First-principles data

Task: estimate the ωB97M-V//ωB97X-D3(BJ) result for the gas-phase ion-pair formation e⁻ + (SiMeCl2)2 → SiMeCl2⁺ + SiMeCl2⁻ + e⁻ (parent molecule: 1,1,2,2-tetrachloro-1,2-dimethyldisilane) (remark: not checked against measurements).
Answer: thermochemical threshold at 0 K 8.29 eV

Q: What does ωB97X-D3(BJ) give for gaseous InO(OH)⁻ (doublet, anion of: hydroxooxoindium)?
A: The ω_harm (mode 1 of 6, numbered by increasing wavenumber) is 110 1/cm, the ω_harm (mode 2 of 6, numbered by increasing wavenumber) is 307 1/cm, the ω_harm (mode 3 of 6, numbered by increasing wavenumber) is 447 1/cm, the ω_harm (mode 4 of 6, numbered by increasing wavenumber) is 489 1/cm, the ω_harm (mode 5 of 6, numbered by increasing wavenumber) is 687 1/cm and the ω_harm (mode 6 of 6, numbered by increasing wavenumber) is 3854 1/cm.

Q: What does r2SCAN+rVV10 give for a surface Ru atom (bonded to O and 9 Ru, and to Cl of the adsorbate; 1.1 Å below the adsorbate-free surface's top heavy atom; one of 2 alike) beside intact adsorbed HfCl4 on Ru(0001), with a quarter layer of O in hcp hollows (2×2) (coverage 0.99 per nm²)?
A: The internuclear distance of the ruthenium-oxygen bond is 2.01 Å, the minimum bond distance r_min(Ru–Ru) is 2.57 Å, the d_max(Ru–Ru) is 2.86 Å and the bond length between surface Ru and adsorbate Cl is 2.76 Å.

Q: What does r2SCAN with HSE06 band edges give for a bismuth atom occupying a germanium lattice site in zincblende Ge0.5Si0.5 (F-43m, #216) (remark: this method missed its lab check)?
A: The highest stable charge q is 1 e and the lower limit of the stable charge states is 0.00 e.

Task: estimate the optB86b-vdW on r2SCAN geometries result for a rhodium atom occupying a silicon lattice site in titanium disilicide (Fddd, #70) (remark: not checked against measurements).
Answer: dissolution energy of Rh with elemental bulk Rh and Si as reference states 0.92 eV

Q: What does DFT-r2SCAN give for an O vacancy holding one H (charge 0; as H on metal; the missing O was bonded to 1 Ga and 3 Zn; nearest metals Ga at 1.8 Å, Zn at 2.1 Å, Zn at 2.2 Å, Zn at 3.0 Å and Ga at 3.3 Å) in amorphous oxide of Ga and Zn in the atomic ratio 1:2 (remark: not checked against measurements; a learned potential made the glass; this form is never the stable one in HSE06)?
A: The In, Ga and H hyperfine-induced ESR width (SD of the full spectrum about its centre) is 4.1 mT, the root-mean-square width of the entire electron spin resonance spectrum arising from indium, gallium and hydrogen hyperfine interactions (neglecting the nucleus that broadens it most) is 2.6 mT and the unpaired-spin participation ratio relative to the cell size (about 160 atoms) is 0.039.

Task: estimate the optB88-vdW//r2SCAN+rVV10 result for the reaction [C7H5O2]* + Ru(tmm)(CO)3 → [C7H5O2]Ru(tmm)(CO)2* + CO (Ru(tmm)(CO)3 = tricarbonyl(trimethylenemethane)ruthenium) at a full inhibitor layer of benzoic acid (bound by PhCOOH + NH2* → C7H5O2* + NH3; 4.3 per nm²) on amorphous Si3N4 with 4.3 NH2 and 4.3 NH per 100 Å² of surface (1.16 nm² surface unit cell) (remark: not checked against measurements; from a constrained structure, not a true saddle; its edge-sharing tetrahedra may be unusually reactive; one patch of a glass that a learned potential made; the slab has a lower form).
Answer: apparent barrier (transition state vs. separated reactants) 4.84 eV and activation barrier from the adsorbed state 5.52 eV

Q: What does ωB97M-V//ωB97X-D3(BJ) give for gaseous BMeEt (name: ethyl(methyl)boron)?
A: The energy of the relaxed cation relative to the cation at the neutral geometry is -1.25 eV.

Q: What does PBE0-D3(BJ)//ωB97X-D3(BJ) give for gaseous Mo(NtBu)2H2 (name: bis(tert-butylimido)dihydridomolybdenum) (remark: not checked against measurements)?
A: The IE_v is 8.63 eV, the adiabatic ionization potential is 8.00 eV, the vertical electron affinity is 0.74 eV, the adiabatic electron affinity EA_ad is 1.26 eV and the E(neutral) − E(anion) at the anion's equilibrium geometry is 1.81 eV.

Q: What does PBE0-D3(BJ)//ωB97X-D3(BJ) give for the Rh(CO)2 + CH3Cl abstraction channel of the gas-phase RhCl(CO)2 + CH3 reaction (remark: the same calculation in ωB97M-V missed its lab check on transition metals' reaction enthalpies)?
A: The Δ_rH(298 K) is 12.3 kJ mol⁻¹.

Q: What does ωB97M-V//ωB97X-D3(BJ) give for the gas-phase ion-pair formation e⁻ + GaMe2(OCH2CF3) → GaMe2⁺ + OCH2CF3⁻ + e⁻ (remark: not checked against measurements)?
A: The thermochemical threshold at 0 K is 7.72 eV.

Task: estimate the ωB97M-V//ωB97X-D3(BJ) result for gaseous BiBr (name: bismuth monobromide).
Answer: contribution of bismuth 6p atomic orbitals to the molecular orbital holding the excess electron in the relaxed anion 94 %, contribution of bromine 4p atomic orbitals to the molecular orbital holding the excess electron in the relaxed anion 5 % and rms radius of the added electron's orbital at the anion equilibrium geometry 2.0 Å

Q: What does scalar-relativistic LDA give for a single gas-phase pair of neutral Ca and Au atoms (lowest-energy electronic solution found, vs. two non-interacting atoms) (remark: not checked against measurements)?
A: The V(r = 0.7 Å) is 688.5 eV, the V(r = 0.8 Å) is 404.9 eV, the V(r = 0.9 Å) is 245.5 eV, the V(r = 1 Å) is 153.1 eV, the V(r = 1.1 Å) is 97.09 eV and the V(r = 1.2 Å) is 61.83 eV.

Task: estimate the DFT-PBEsol result for a 5-atom Ag cluster on bare InP(110) (unreacted with the surface) (remark: the same calculation in r2SCAN+rVV10 missed its lab check; may include a change of the surface itself; rests on an intact structure that is metastable against reacting with the surface; the flat form isn't level).
Answer: energy of the heaped or upright form less the flat-lying form 0.30 eV

Q: What does r2SCAN + transition-state theory give for an O vacancy holding one H in amorphous In-Zn oxide (In:Zn = 1:3) (mean over sites) (remark: a learned potential made the glass; not checked against measurements; only 10 of 21 sites gave a value; in r2SCAN it would probably ionise first at some sites)?
A: The lg(k/s⁻¹) for the lowest-barrier H jump from metal to metal at 100 °C in charge state +1 is -3.8, the lg(k/s⁻¹) for the lowest-barrier H jump from metal to metal at 250 °C in charge state +1 is 1.2 and the lg(k/s⁻¹) for the lowest-barrier H jump from metal to metal at 400 °C in charge state +1 is 4.0.

Q: What does HSE06 on r2SCAN geometries give for an O atom (bonded to 2 In, 1 Ga and 1 Zn; 2.63 Å from the defect) at an O vacancy (charge +2; the missing O was bonded to 1 In, 1 Ga and 2 Zn; nearest metals Ga at 1.9 Å, In at 2.1 Å, Zn at 2.5 Å, Zn at 2.5 Å and In at 3.7 Å) in InGaZnO4 quenched into the amorphous state at 3 K ps⁻¹ (remark: such values missed their lab check; a learned potential made the glass; the sign means little, as η is near 1)?
A: The C_Q(¹⁷O) is -3.55 MHz.

Q: What does DFT-r2SCAN give for a native oxygen interstitial neighboring a silicon atom occupying a zirconium lattice site in monoclinic zirconium dioxide (defect charge of 0) (remark: such values missed their lab check)?
A: The defect-induced change in the 1s binding energy of one oxygen atom 0.9 Å from the center of the defect (initial-state model, relative to the perfect crystal) is 1.79 eV, the defect-induced change in the 1s binding energy of one oxygen atom 1.9 Å from the center of the defect (initial-state model, relative to the perfect crystal) is 0.29 eV, the initial-state O 1s core-level binding energy shift relative to pristine bulk for an atom 2.0 Å from the defect center (3rd highest value among 3 inequivalent site types at that distance) is 0.13 eV, the initial-state O 1s core-level shift (ΔBE) from pristine bulk for one atom in the shell 2.0 Å from the defect center, ranked 2nd of the shell's 3 site classes by decreasing value is 0.23 eV, the initial-state O 1s ΔBE referenced to the defect-free host (1 atom, distance to defect center 2.0 Å, algebraic maximum over 3 nonequivalent sites at that distance) is 2.07 eV and the defect-induced change in the 1s binding energy of one oxygen atom 2.6 Å from the center of the defect (initial-state model, relative to the perfect crystal) is 0.44 eV.

Task: estimate the DFT-HSE06 result for interstitial As in ferroelectric LiNbO3 (R3c) (with the pure elements as reservoirs) (remark: a lower state may be missing; the guest may have taken a host atom's site; not checked against measurements).
Answer: defect formation energy of the +3 charge state for E_F at the valence band edge -7.47 eV

Task: estimate the r2SCAN ΔSCF on r2SCAN+rVV10 geometries result for a Cl atom (in Cl3H2HfO3Si; bonded to Hf; one of 3 alike) of the adsorbed product of the step Si-O-H* + HfCl4 → Si-O-HfCl3* + HCl (earlier: SiCl4 binds at O-H and loses Cl as HCl, then H2O replaces the grafted group's Cl with OH, releasing HCl (three times)) on low-cristobalite SiO2 (101) facet terminated by single silanols at 4.9/nm² (areal coverage of 0.61 per square nanometer) (remark: not checked against measurements; the product may have lower forms).
Answer: Cl 2p3/2 core-level shift with respect to Hf-bound Cl in gaseous HfCl4 -1.59 eV, initial-state component of the Cl 2p3/2 binding energy shift with respect to Cl bound to Hf in gaseous HfCl4 -1.01 eV and Cl 2p3/2 final-state shift (screening part only) vs. Hf-bonded Cl in HfCl4(g) -0.58 eV

Task: estimate the LAK on r2SCAN geometries result for SiGe (F-43m) at a substitutional N doping level of 3.7×10²⁰ cm⁻³ (Si-site dopant fraction x = 1.56%) (neutral dopants arranged periodically in an ordered alloy, fixed undoped r2SCAN cell, without spin-orbit interaction) (remark: not checked against measurements).
Answer: computed mean energy of the in-gap dopant band (VBM = 0) 0.62 eV, computed offset from the valence band maximum to the bottom of the in-gap dopant band 0.15 eV, computed upper edge of the dopant-induced band in the gap with respect to the valence-band maximum 0.77 eV, electron occupancy of the impurity band in the bandgap 50 %, fraction of the in-gap impurity band localized on N 13 % and weight on the first coordination shell of N of the impurity band (IB) within the bandgap 38 %

Task: estimate the DFT-PBEsol result for a germanium atom occupying an aluminum lattice site in beta-nickel monoaluminide (remark: not checked against measurements).
Answer: formation energy change ΔE_form for a -1.5% hydrostatic change in cell volume 9 meV, formation energy change ΔE_form for a +1.5% hydrostatic change in cell volume -8 meV, change in defect formation energy at -2% biaxial strain in the (001) plane 4 meV, change in defect formation energy at +2% biaxial strain in the (001) plane -14 meV, formation energy relative to the unstrained crystal at -1% strain under [100] uniaxial stress 0 meV and formation energy relative to the unstrained crystal at +1% strain under [100] uniaxial stress -2 meV

Task: estimate the r2SCAN+rVV10 result for lone magnesium atom on a free-standing one-layer h-BN membrane with a 21.8° pentagon/heptagon tilt grain boundary of the B-B bonded type (adsorbed from above, 96-atom sheet supercell) (remark: the cell has a second, opposite boundary).
Answer: energy of the highest occupied state referenced to the atom-side vacuum level -4.54 eV and LUMO energy relative to the vacuum level on the atom's side -2.38 eV

Task: estimate the transition-state theory on r2SCAN+rVV10 result for the reaction Ru(EtCp)2 → C14H17Ru* + H* (by C-H scission; Ru(EtCp)2 = bis(ethylcyclopentadienyl)ruthenium) at a full inhibitor layer of aniline (bound by aniline → C6H6N* + ½ H2; 2.0 per nm²), less one molecule per cell, on clean W(110) (1.48 nm² periodic slab, gas held at 10 Pa) (remark: not checked against measurements; with estimated vibrations).
Answer: log10 of the net rate per site in s⁻¹ at 150 °C, for this reaction in the absence of competing ones 4.2, log10 of the net rate per site in s⁻¹ at 250 °C, for this reaction in the absence of competing ones 4.1 and log10 of the net rate per site in s⁻¹ at 350 °C, for this reaction in the absence of competing ones 4.1

Q: What does CCSD(T)//PBE0-D3(BJ) give for the gas-phase reaction GaH2F → GaH2 + F (remark: not checked against measurements)?
A: The reaction enthalpy for bond cleavage at 298 K is 555.6 kJ mol⁻¹.

Q: What does r2SCAN on r2SCAN+rVV10 geometries give for a Cl atom (in ClSi; bonded to Si; one of 2 alike) of reacted Si2Cl6 (split into 2 × ClSi (on Mo) and 4 × Cl (on Mo)) on clean Mo(110) (areal coverage of 0.89 per square nanometer) (remark: other products may be lower)?
A: The ground-state Bader charge of Cl is -0.75 e, the Bader charge of Cl with the core hole (hole charge included) is -0.08 e, the adsorbate's uptake of Bader electrons in response to core ionisation (overstates the charge transfer) is 0.94 and the initial-state ΔBE(Cl 2p3/2) range across like atoms (max − min) is 0.11 eV.

Task: estimate the RPBE//rev-vdW-DF2 result for bond cleavage in CH3CH(CH3)CH3* yielding CH3C(CH3)CH3* and H* on the Mo/N-terminated (001) facet of β-phase Mo2N (remark: not checked against measurements).
Answer: ΔE of reaction with adsorbates at infinite separation 0.46 eV

Task: estimate the rev-vdW-DF2 result for surface-bound atomic nitrogen on iridium (100) (nitrogen in the energetically favored site, area density 1.7 nm⁻²) (remark: the real surface reconstructs, unlike this one).
Answer: maximum displacement of the host atoms 0.07 Å and energy cost of distorting the host lattice 0.16 eV

Task: estimate the PBE0-D3(BJ)/SMD//B3LYP-D4 with no outer waters result for the aqueous conversion of [Zn(C6H5O7)(OH)(H2O)]²⁻ (distorted trigonal bipyramidal, singlet, ligand bound by 1 alcohol OH and 2 carboxyl O, protonated at coordinated alcohol O) to [Zn(C6H5O7)(OH)]²⁻ (tetrahedral, singlet, ligand bound by 1 alcohol OH and 2 carboxyl O, protonated at coordinated alcohol O) (balanced by liquid water; ligand, in any protonation state: citrate) (remark: not checked against measurements).
Answer: standard Gibbs energy change (ΔG°, 25 °C) -6.0 kJ mol⁻¹

Q: What does transition-state theory with Eckart tunneling on PW6B95-D3(BJ)//ωB97X-D3(BJ) give for the ligand redistribution WOF4(g) + SiH2Cl2(g) → WOClF3(g) + SiH2ClF(g) (remark: not checked against measurements; part of the path wasn't followed, so the barrier may be higher)?
A: The log10 of the high-pressure-limit rate constant (cm³ molecule⁻¹ s⁻¹) at 100 °C is -21.4, the log10 of the high-pressure-limit rate constant (cm³ molecule⁻¹ s⁻¹) at 200 °C is -20.0, the log10 of the high-pressure-limit rate constant (cm³ molecule⁻¹ s⁻¹) at 300 °C is -19.0 and the log10 of the high-pressure-limit rate constant (cm³ molecule⁻¹ s⁻¹) at 400 °C is -18.3.

Q: What does DFT-PBEsol give for the polar Pca2₁ phase of HfO2 with 3.12 cat.% Ca and compensating vacancies on 1.56% of O sites ((111)-oriented film, ε = -1% (biaxial), one Hf31CaO63 special quasirandom structure, monodomain, x1 along the long cell axis, x3 along P referenced to fluorite) (remark: not checked against measurements)?
A: The piezoelectric tensor element e33 is -1.37 C m⁻², the piezoelectric tensor element e31 is -1.15 C m⁻², the piezoelectric tensor element e32 is -1.40 C m⁻², the piezoelectric tensor element e15 is -0.15 C m⁻² and the piezoelectric tensor element e24 is 0.64 C m⁻².

Q: What does PBE0-D4//rev-vdW-DF2 give for the transfer of 2 WOCl4 units from the solid to the gas phase as W2Cl8O2 (chain structure, space group I4, 1 formula unit per primitive cell) (remark: the same calculation in rev-vdW-DF2 missed its lab check on differences between like compounds)?
A: The electronic sublimation energy (no vibrational corrections) is 170.1 kJ mol⁻¹ and the ΔH_subl at T = 298 K is 165.1 kJ mol⁻¹.

Task: estimate the PBE0-D3(BJ) result for gaseous HfMe4.
Answer: interatomic distance between the central hafnium atom and the carbon atom of the ligand 2.198 Å, partial charge on the central Hf from IAO population analysis 1.57 e and net atomic charge of the central hafnium atom by Bader partitioning 2.31 e